Task: estimate the SOGGA result for Sr2IrH5 in I4mm (remark: doubtful).
Answer: static k value 14

Task: estimate the PET-OMat-S (machine-learned potential) result for Nb3IrPd2 in P4/mmm.
Answer: single-crystal elastic constant C44 110.9 GPa, Poisson's ratio (Hill) 0.309, isotropic aggregate VP 5.191 km/s, transverse sound velocity vt of the polycrystalline aggregate 2.730 km/s and Debye temperature from elastic constants 357.7 K